Compound  Space group  System  Theory  Volume [Å³/atom]
BrCaCl<sub>5</sub>MgTl<sub>2</sub>  P1, #1  at 3 GPa  LDA  23.8